[optB88-vdW] Sc6PdSi2 (P31m, No. 157), substitutional Bi impurity at the Si site, on 1 of 6 sublattice sites (remark: doubtful: it includes the strain energy of another functional's geometry): substitution energy = 0.28 eV